r2SCANh gives orthorhombic LiInSe2 (lithium indium selenide) in Pna21, orthorhombic an electronic dielectric constant of 5.08, a frequency of the lowest Γ-point optical mode of 45 cm-1 and a highest Γ-point phonon frequency including LO–TO splitting of 357 cm-1.
DFT-r2SCAN gives tetragonal Zr2Cd in I4/mmm, tetragonal an average volume per atom of 22.2 Å3/atom.
DFT-r2SCAN gives the (100) surface of Ag3SnTe3 in P21/c a surface energy per unit area of 0.10 J/m².
r2SCAN+rVV10 gives the tetragonal AgZnGaTe3(110) surface in I-42d, tetragonal an ionisation energy of 5.37 eV.
DFT-r2SCAN predicts that MoN in P63/mmc has a volumetric mass density of 9.14 g/cc, a decomposition energy (negative if stable) of 46 meV atom⁻¹, a cohesive energy of 5.70 eV per atom and a N(EF) of 0.34 per eV per atom. Experimentally, MoN (phase not stated) has a density of 9180 kg/m³, or 9.18 g/cm³.
r2SCAN+rVV10 gives rhombohedral TlLaS2 in R-3m, rhombohedral a volumetric mass density of 5.86 g/cc, a decomposition energy (negative if stable) of 8 meV atom⁻¹ and a cohesive energy of 4.92 eV per atom.
DFT-r2SCAN gives the hexagonal TaGeH(11-23) surface in P-6m2, hexagonal a surface energy per unit area of 1.98 J/m².
DFT-r2SCAN gives Sm2Pd3Si5 in Ibam a resistivity ρ at 300 K of 28.5 uOhm cm.